Task: estimate the r²SCAN result for HfZr4Cu in P4/mmm, no. 123.
Answer: shear elastic modulus 41.4 GPa, Young's modulus (Y) 109 GPa, Poisson's ratio ν 0.32, mass density 7.95 g/cm3, bulk modulus 102 GPa and universal anisotropy index A^U 0.85

Q: What does r²SCAN give for MgCu2P4 in Fddd, no. 70?
A: The shear elastic modulus is 44.6 GPa, the Young's modulus (Y) is 115 GPa, the Poisson's ratio ν is 0.29, the mass density is 3.94 g/cm3, the bulk modulus is 90.9 GPa and the universal anisotropy index A^U is 0.39.

Task: estimate the r²SCAN result for Sr2MgAu3Ge4 in P-4m2, no. 115.
Answer: shear elastic modulus 28.1 GPa, Young's modulus (Y) 74.8 GPa, Poisson's ratio ν 0.33, mass density 8.26 g/cm3, bulk modulus 72.4 GPa and universal anisotropy index A^U 0.19

Task: estimate the r²SCAN result for Cu2PdAsSe4 in I-4, no. 82.
Answer: shear elastic modulus 13.3 GPa, Young's modulus (Y) 37.5 GPa, Poisson's ratio ν 0.41, mass density 5.87 g/cm3, bulk modulus 68.5 GPa and universal anisotropy index A^U 1.1

Q: What does r²SCAN give for Hf2NbC2 in C2/c, no. 15?
A: The shear elastic modulus is 132 GPa, the Young's modulus (Y) is 323 GPa, the Poisson's ratio ν is 0.23, the mass density is 10.9 g/cm3, the bulk modulus is 194 GPa and the universal anisotropy index A^U is 0.28.

Task: estimate the r²SCAN result for BaMg5Pd2 in Immm, no. 71.
Answer: shear elastic modulus 19.0 GPa, Young's modulus (Y) 49.4 GPa, Poisson's ratio ν 0.30, mass density 4.10 g/cm3, bulk modulus 41.2 GPa and universal anisotropy index A^U 0.30

Task: estimate the r²SCAN result for TaRh6Zn5 in Cmmm, no. 65.
Answer: shear elastic modulus 83.8 GPa, Young's modulus (Y) 221 GPa, Poisson's ratio ν 0.32, mass density 11.4 g/cm3, bulk modulus 206 GPa and universal anisotropy index A^U 0.47

Task: estimate the r²SCAN result for Tb6Ni2Sn in Immm, no. 71.
Answer: shear elastic modulus 23.0 GPa, Young's modulus (Y) 61.0 GPa, Poisson's ratio ν 0.33, mass density 8.58 g/cm3, bulk modulus 58.3 GPa and universal anisotropy index A^U 0.05

Q: What does r2SCAN+rVV10 give for RhSF in P3m1?
A: The shear elastic modulus is 34.8 GPa, the Young's modulus (Y) is 87.2 GPa, the Poisson's ratio ν is 0.25, the mass density is 5.71 g/cm3, the bulk modulus is 42.8 GPa and the universal anisotropy index A^U is 3.9.

Task: estimate the r²SCAN result for IrZnGe in P4/nmm, no. 129.
Answer: shear elastic modulus 67.3 GPa, Young's modulus (Y) 176 GPa, Poisson's ratio ν 0.31, mass density 11.5 g/cm3, bulk modulus 152 GPa and universal anisotropy index A^U 0.32

Task: estimate the r2SCAN+U result for Zn2CoWO6 in R3, no. 146.
Answer: shear elastic modulus 66.4 GPa, Young's modulus (Y) 175 GPa, Poisson's ratio ν 0.32, mass density 7.26 g/cm3, bulk modulus 163 GPa and universal anisotropy index A^U 0.19

Q: What does r²SCAN give for Y3Rh2Cu in P-3m1, no. 164?
A: The shear elastic modulus is 39.8 GPa, the Young's modulus (Y) is 106 GPa, the Poisson's ratio ν is 0.33, the mass density is 7.35 g/cm3, the bulk modulus is 101 GPa and the universal anisotropy index A^U is 0.11.